First-principles data

Task: estimate the r²SCAN-L result for monoclinic Au$_{5}$Cu$_{4}$Ga$_{2}$ (C2/m) (remark: doubtful: it includes the strain energy of another functional's geometry).
Answer: formation energy 0.0 eV per atom

Task: estimate the PBEsol result for monoclinic CoCu$_{7}$Al$_{2}$ (Pm).
Answer: formation energy 0.0 eV per atom

Task: estimate the MACE-MPA-0 (machine-learned potential) result for orthorhombic Nb$_{3}$Co$_{4}$Ge$_{4}$ (Immm).
Answer: formation energy -0.4 eV per atom

Task: estimate the r2SCAN result for orthorhombic HfZr$_{5}$FeAs$_{2}$ (Amm2).
Answer: formation energy -0.7 eV per atom

Task: estimate the TM result for hexagonal SrNiO$_{3}$ (P6$_{3}$/mmc).
Answer: formation energy -1.9 eV per atom

Task: estimate the revTPSS result for monoclinic Pb$_{4}$Sn$_{4}$S$_{2}$Te$_{5}$Se (P2/m) (remark: doubtful: it includes the strain energy of another functional's geometry).
Answer: formation energy -0.4 eV per atom

Q: What does PET-OMat-S (machine-learned potential) give for tetragonal Ta$_{2}$Nb$_{2}$Mn (I4/mmm)?
A: The formation energy is -0.1 eV per atom.

Q: What does r2SCAN give for hexagonal Mn$_{3}$Cu$_{4}$Ge$_{2}$ (P$\bar{6}$2m)?
A: The formation energy is -0.1 eV per atom.